Computed values

crystal, symmetry, system, theory, remark, result
(010)-oriented Au3In2Sn surface, No. 11, 7.7 Å film, HSE03, -, calculated band gap 0.00 eV
Mg3VRh4, No. 166, "Au on the Rh site (next to 7 Mg, 6 Rh and 1 V), 1 in 16", DFT-r2SCAN, -, lattice constant a 4.343 Å; lattice constant c 21.20 Å; mean distance from the doped site to its 14 nearest neighbours 2.881 Å; change in volume per atom 0.909 %
(110)-oriented GaNbO4 surface, No. 30, 8.5 Å film, DFT-HSE06, -, mean distance to the nearest neighbour 1.844 Å; distance between the film's outermost nuclei 9.314 Å; shortest distance between two atoms 1.688 Å
ScOsGe, No. 189, -, DFT (LDA), -, density of states within about 0.4 eV of the Fermi level 0.301 states/eV per atom
Ti4N, No. 65, "neutral Ti monovacancy (14-fold site), 30-atom cell", HSE12s, -, density of states within about 0.4 eV of the Fermi level 0.516 states/eV per atom
Y3Fe4Si4, No. 217, "neutral Y-on-Fe antisite defect, 33-atom cell, from the pure elements", PET-OMat-S (machine-learned potential), -, defect formation energy 3.57 eV
CaCr2HfO6, No. 146, "neutral Ca monovacancy, 40-atom cell", r2SCAN+rVV10, -, calculated widest gap near the Fermi level 1.948 eV; calculated gap between filled and empty levels 0.000 eV
Y5Ni2Bi, No. 69, -, DFT-HSE06, -, density of states within about 0.4 eV of the Fermi level 0.762 states/eV per atom
(100)-oriented CsCuCoS2 surface, No. 119, 5.7 Å film, DFT-PBEsol, -, surface energy 0.42 J/m²
(010)-oriented PtPd5 surface, No. 12, 8.2 Å film, DFT-HSE06, doubtful: it includes the strain energy of another functional's geometry, surface energy 1.58 J/m²
ZrV9Mo2Si4, No. 1, close pair, DFT-PBEsol, "doubtful: the cells may differ in a second way, such as a distortion that only some of them made, so their differences needn't come from the stated change", interaction energy of the pair (negative for attraction) -0.510 eV
CuInCr4Se8, No. 119, "As on the Se site (next to 3 Cr and 1 Cu), 1 in 16", DFT-HSE06, -, net spin moment of the cell 22.97 μB; largest spin moment on one atom 3.098 μB
(11-20)-oriented InAlPSb surface, No. 156, 6.3 Å film, mBEEF, -, calculated smallest direct gap 0.897 eV
Ba2MnB2O6, No. 12, -, DFT-r2SCAN, not the ground state, volume 13.0 Å³ per atom
CuSiF6, No. 2, "neutral native F interstitial, 32-atom cell, from the pure elements", SevenNet-l3i5 (machine-learned potential), -, defect formation energy 1.07 eV
TaMoSe4, No. 51, "atomically thin sheet, 3 layers", vdW-DF2, -, density of states within about 0.2 eV of the Fermi level 0.622 states/eV per atom
MgCd2HgSe4, No. 121, -, DFT-HSE06, -, calculated widest gap near the Fermi level 1.579 eV; calculated gap between filled and empty levels 1.579 eV
CoGa2, No. 139, -, DFT-HSE06, doubtful: it includes the strain energy of another functional's geometry, energy of formation -0.01 eV per atom
TiNbW4N6, Pmm2, "S substituting for N (site 1 of 4), 1 in 12", DFT-HSE06, -, substitution energy 2.32 eV
(001)-oriented Y4CoPd surface, No. 15, 10.2 Å film, DFT-PBEsol, -, density of states within about 0.2 eV of the Fermi level 1.189 states/eV per atom
(100)-oriented ScZrTiAl surface, No. 129, 8.3 Å film, DFT-HSE06, -, density of states within about 0.2 eV of the Fermi level 0.887 states/eV per atom
Ca3LaZn8, No. 143, "neutral Ca monovacancy (next to 1 Ca, 3 La and 12 Zn), 36-atom cell", DFT-r2SCAN, -, mean outward shift of the defect site's first shell of neighbours 0.003 Å; largest shift of a host atom 0.623 Å
Mg3Cd3S5Se, Pm, "Bi substituting for Mg (site 3 of 3), 1 in 6", r2SCAN+rVV10, -, net spin moment of the cell 1 μB; largest spin moment on one atom 0.277 μB
(010)-oriented Fe2Nb2O7 surface, No. 12, 12.1 Å film, DFT-HSE06, -, largest spin moment on one atom 3.610 μB